Simulation summary

* hafnium(IV) telluride in P-3m1, no. 164: vdW-DF formation enthalpy -0.88 eV per atom